When F-43m InP containing 6.1×10²⁰ cm⁻³ of Sb_P defects (3.12% of P sites) (periodic supercell, dopant charge state q = 0, undoped r2SCAN+rVV10 cell parameters, site point group -43m) is calculated with DFT (r2SCAN) (remark: not checked against measurements), the interatomic distance from Sb averaged over its first nearest neighbors (1NN) is 2.737 Å, the displacement Δr of Sb relative to the host lattice site is 0.00 Å and the average bond length of the replaced host atom before doping is 2.549 Å.